Task: estimate the r2SCAN result for orthorhombic Tb3MnB7 (Cmcm).
Answer: electric field gradient Vzz at Mn 5.22 ×10²¹ V/m², asymmetry parameter η of the Mn EFG tensor 0.08, Mn quadrupolar coupling constant CQ (absolute value) 41.7 MHz and highest zero-field quadrupole resonance frequency of the Mn nuclei 12.5 MHz

Task: estimate the r2SCAN+rVV10 result for monoclinic C5H10F2N2 (C2/c).
Answer: electron density-of-states effective mass 5.4 m_0, effective density of states at the conduction band edge at 300 K 3.1e+20 cm⁻³, energy separation to the next conduction band 0.07 eV, hole effective mass mp* 4.3 m_0, valence-band density-of-states effective mass 8.1 m_0 and valence band effective density of states Nv at 300 K 5.7e+20 cm⁻³

Task: estimate the r2SCAN result for tetragonal SrCu2P2 (P4/nmm).
Answer: density of electronic states at εF 0.34 per eV per atom

Q: What does r2SCAN give for Sc2HfAl6 (P6/mmm)?
A: The interband ε2 at 0.5 eV is 33, the interband ε2 at 0.75 eV is 31, the interband ε2 at 1 eV is 27, the interband ε2 at 1.25 eV is 26, the interband ε2 at 1.5 eV is 23 and the interband ε2 at 2 eV is 18.